DFT results

When Al2MgSe4 in #121 is calculated with DFT (LDA), the computed band gap E_g is 1.93 eV.
When ZnMgS2 in #8 is calculated with DD-r2SCANH, the computed band gap E_g is 4.72 eV.
We ran DFT-r2SCAN on magnesium oxide in #156 (under +3.6% shear between [1-100] and [11-20]) and found that its lowest optical-branch frequency at the BZ center (negative for an imaginary mode) is 83.57 cm^-1, its average electronic part of the relative permittivity is 2.833 and its n_∞ (orientational average) is 1.683. As measured, unstrained MgO (fcc, Fm-3m) has a refractive index of 1.736 (at 589 nm). As measured, unstrained MgO (rocksalt, Fm-3m) has an electronic permittivity of 2.94.
We ran DFT-HSE06 on Pb2CuAs3 in #9 and found that its electronic density of states near the Fermi level (within about 0.4 eV) is 0.115 states/eV per atom.
We ran DFT-PBEsol on Ca2P in #58 and found that its computed band gap E_g is 0.00 eV.
When Zn2Cd2CaTe5 in #160 is calculated with PET-OMAD-S (machine-learned potential) (remark: without LO-TO splitting), the highest Γ-point phonon frequency is 230 cm^-1.
We ran DFT-r2SCAN on GaNi5As in #123 and found that its phonon resistivity ρ_ph perpendicular to c at T = 300 K is 15.02 μΩ·cm, its phonon contribution to the c-axis resistivity at 300 K is 10.78 μΩ·cm, its λ_ep is 0.075 and its electron MFP at 300 K is 27.00 nm.
When Ni2RuW in #119 is calculated with DFT-PBEsol, the (ρλ)_avg over directions is 9.848 10⁻¹⁶ Ω m², the product of resistivity and electron mean free path in the ab plane is 11.41 10⁻¹⁶ Ω m², the product of resistivity and electron mean free path along the c direction is 7.728 10⁻¹⁶ Ω m², the ν (Hill average) is 0.323, the isotropic aggregate V_P is 5.797 km/s and the transverse acoustic velocity v_T in polycrystalline form is 2.967 km/s.
When 1T-platinum disulfide in #164 (under +3.38% shear between [1-100] and [0001]) is calculated with MACE-MPA-0+D3(BJ) (machine-learned potential), the lowest optical-branch frequency at the BZ center (negative for an imaginary mode) is 275.9 cm^-1.
When Sb3P in #2 is calculated with r2SCAN+D3(BJ), the density is 5.717 g cm⁻³, the avg. NN distance r_NN is 2.560 Å, the a-axis length is 6.221 Å, the b-axis length is 6.305 Å, the lattice parameter c is 6.308 Å and the mean distance between the antimony site and the 3 closest atoms is 2.779 Å.
When SiSSe in #46 ((010) in-plane biaxial strain of +1%) is calculated with rVV10 (remark: doubtful: it relaxed to a cell whose proportions differ from the given one's by over 8%), the lowest optical-branch frequency at the BZ center (negative for an imaginary mode) is 64.60 cm^-1.
When Nb2ZrN3 in #129 is calculated with DFT-HSE06, the electronic density of states near the Fermi level (within about 0.4 eV) is 0.319 states/eV per atom.
When Sn2Mo6O in #164 is calculated with DFT-PBEsol, the electronic density of states near the Fermi level (within about 0.2 eV) is 0.663 states/eV per atom, the isotropic shear modulus μ (Hill approximation) is 56.05 GPa, the Hill Young's modulus E_H is 155.5 GPa, the c11 is 320.3 GPa, the c12 is 205.1 GPa and the c13 is 173.2 GPa.
We ran DFT-r2SCAN on Rb2SBr6 in #225 (remark: doubtful) and found that its harmonic average of the effective mass of holes over crystal directions is 1.107 m_e.
We ran LDA+U on Gd6TeO12 in R-3 and found that its harmonic average of the effective mass of holes over crystal directions is 1.806 m_e and its largest single-site spin moment (m_max) is 6.856 Bohr magnetons.
When NaSrIrH6 in F-43m is calculated with DFT-PBEsol, the static relative permittivity is 8.4.